Computed values

Formula; Symmetry; Case; Theory; Result
cubic BN; -; +3% uniaxial strain along [110], other dimensions held; PBEsol; "average nearest-neighbor distance 1.563 Å; shortest B–neighbor distance in the first coordination shell 1.563 Å; maximum distance from B to its first-shell neighbors 1.593 Å"
CaC₆; #221; on the lattice of CaB6; r²SCAN; "average nearest-neighbor distance 1.536 Å; average distance from the C site to its 5 nearest neighbors 1.869 Å"